Simulation summary

Ba₂SrCaSb₂O (Immm, #71) | r2SCAN and r2SCAN+rVV10 | high-frequency dielectric constant 7.83 | ionic dielectric constant 13.7 | refr. index 2.80 | optical birefringence 0.274 | electronic zero-frequency reflectivity R(0) 0.224 | optical polarizability 36.4 Å³ per formula unit
Sr₅W₃O₁₄ (Cc, #9) | DFT-HSE06 | high-frequency dielectric constant 3.88 | refr. index 1.97 | optical birefringence 0.015 | electronic zero-frequency reflectivity R(0) 0.107 | optical polarizability 36.9 Å³ per formula unit
CoTa₂F₁₂ (P-1, #2) | r2SCAN+U+rVV10 and HSE06 | high-frequency dielectric constant 2.27 | ionic dielectric constant 3.21 | refr. index 1.51 | optical birefringence 0.008 | electronic zero-frequency reflectivity R(0) 0.041 | optical polarizability 13.9 Å³ per formula unit
Ag3HfF7 (Cm) | DFT-r2SCAN | high-frequency dielectric constant 2.91 | refr. index 1.71 | optical birefringence 0.037 | electronic zero-frequency reflectivity R(0) 0.068 | optical polarizability 14.8 Å³ per formula unit | highest polar LO phonon frequency 559 cm-1
BaMgSiS4 (P21/m) | DFT-r2SCAN | high-frequency dielectric constant 4.56 | ionic dielectric constant 9.84 | refr. index 2.14 | optical birefringence 0.057 | electronic zero-frequency reflectivity R(0) 0.131 | optical polarizability 21.6 Å³ per formula unit
HfSn2F8 (C2/m) | r2SCAN and r2SCAN+rVV10 | high-frequency dielectric constant 2.77 | ionic dielectric constant 10.0 | refr. index 1.66 | optical birefringence 0.058 | electronic zero-frequency reflectivity R(0) 0.062 | optical polarizability 16.2 Å³ per formula unit
zirconium trichloride (C2/m, #12) | r2SCAN and r2SCAN+rVV10 | high-frequency dielectric constant 4.30 | ionic dielectric constant 2.02 | refr. index 2.07 | optical birefringence 0.589 | electronic zero-frequency reflectivity R(0) 0.122 | optical polarizability 12.7 Å³ per formula unit
ZnBe₂Se₃ (Cc, #9) | DFT-r2SCAN | high-frequency dielectric constant 5.86 | ionic dielectric constant 2.43 | refr. index 2.42 | optical birefringence 0.019 | electronic zero-frequency reflectivity R(0) 0.173 | optical polarizability 16.7 Å³ per formula unit
LaCuZnAs₂ (P3m1, #156) | DFT-r2SCAN | high-frequency dielectric constant 17.1 | ionic dielectric constant 9.79 | refr. index 4.14 | optical birefringence 0.118 | electronic zero-frequency reflectivity R(0) 0.373 | optical polarizability 21.3 Å³ per formula unit
Th₂N₂Se (P-3m1, #164) | DFT-r2SCAN | high-frequency dielectric constant 7.39 | ionic dielectric constant 14.1 | refr. index 2.72 | optical birefringence 0.042 | electronic zero-frequency reflectivity R(0) 0.213 | optical polarizability 16.5 Å³ per formula unit
Dy2CdS4 (Fd-3m) | r2SCAN and r2SCAN+rVV10 | high-frequency dielectric constant 5.64 | ionic dielectric constant 7.65 | refr. index 2.37 | optical birefringence 0.000 | electronic zero-frequency reflectivity R(0) 0.166 | optical polarizability 25.4 Å³ per formula unit
tetragonal magnesium cobalt hydride | DFT-HSE06 | high-frequency dielectric constant 6.27 | refr. index 2.50 | optical birefringence 0.357 | electronic zero-frequency reflectivity R(0) 0.184 | optical polarizability 9.70 Å³ per formula unit
C₄H₁₄Cl₂NO₈Sm (P2₁, #4) | r2SCAN and r2SCAN+rVV10 | high-frequency dielectric constant 2.55 | ionic dielectric constant 2.98 | refr. index 1.60 | optical birefringence 0.052 | electronic zero-frequency reflectivity R(0) 0.053 | optical polarizability 24.7 Å³ per formula unit
Ba₃SmInS₆ (R-3c, #167) | r2SCAN and r2SCAN+rVV10 | high-frequency dielectric constant 5.45 | ionic dielectric constant 9.39 | refr. index 2.33 | optical birefringence 0.138 | electronic zero-frequency reflectivity R(0) 0.160 | optical polarizability 42.0 Å³ per formula unit
Ba₃GeO₄ (Pmn2₁, #31) | DFT-r2SCAN (remark: has imaginary modes) | high-frequency dielectric constant 4.15 | refr. index 2.04 | optical birefringence 0.154 | electronic zero-frequency reflectivity R(0) 0.117 | optical polarizability 20.0 Å³ per formula unit | highest polar LO phonon frequency 661 cm-1
CaCu3O4 (Cmmm) | DFT-HSE06 | high-frequency dielectric constant 4.64 | refr. index 2.15 | optical birefringence 0.522 | electronic zero-frequency reflectivity R(0) 0.134 | optical polarizability 12.6 Å³ per formula unit
YNbO2(TeO3)2 (Cmce) | DFT-r2SCAN (remark: has imaginary modes) | high-frequency dielectric constant 4.59 | refr. index 2.14 | optical birefringence 0.202 | electronic zero-frequency reflectivity R(0) 0.132 | optical polarizability 21.8 Å³ per formula unit | highest polar LO phonon frequency 826 cm-1
HoVO₃ (Pnma, #62) | r2SCAN+U and HSE06 | high-frequency dielectric constant 4.67 | ionic dielectric constant 13.6 | refr. index 2.16 | optical birefringence 0.065 | electronic zero-frequency reflectivity R(0) 0.135 | optical polarizability 7.28 Å³ per formula unit
Chinese blue (BaCuSi₄O₁₀) | DFT-HSE06 | high-frequency dielectric constant 2.57 | refr. index 1.60 | optical birefringence 0.041 | electronic zero-frequency reflectivity R(0) 0.054 | optical polarizability 18.5 Å³ per formula unit; vs observed: refractive index 1.593 (effenbergerite, at 589 nm, along c)
CaY₂O₄ (Fd-3m, #227) | DFT-r2SCAN | high-frequency dielectric constant 3.47 | ionic dielectric constant 9.11 | refr. index 1.86 | optical birefringence 0.000 | electronic zero-frequency reflectivity R(0) 0.091 | optical polarizability 11.9 Å³ per formula unit
barium oxychloride (P6₃mc, #186) | r2SCAN and r2SCAN+rVV10 | high-frequency dielectric constant 3.00 | ionic dielectric constant 4.65 | refr. index 1.73 | optical birefringence 0.005 | electronic zero-frequency reflectivity R(0) 0.072 | optical polarizability 30.8 Å³ per formula unit
TlSmMo₂O₈ (P4/nnc, #126) | DFT-HSE06 | high-frequency dielectric constant 3.84 | refr. index 1.96 | optical birefringence 0.016 | electronic zero-frequency reflectivity R(0) 0.105 | optical polarizability 21.6 Å³ per formula unit
Cs₂Hg₃I₈ (Cm, #8) | r2SCAN and r2SCAN+rVV10 | high-frequency dielectric constant 4.24 | ionic dielectric constant 4.92 | refr. index 2.06 | optical birefringence 0.068 | electronic zero-frequency reflectivity R(0) 0.120 | optical polarizability 71.9 Å³ per formula unit
KSmTe₂ (R-3m, #166) | r2SCAN and r2SCAN+rVV10 | high-frequency dielectric constant 6.09 | ionic dielectric constant 6.45 | refr. index 2.47 | optical birefringence 0.419 | electronic zero-frequency reflectivity R(0) 0.179 | optical polarizability 21.6 Å³ per formula unit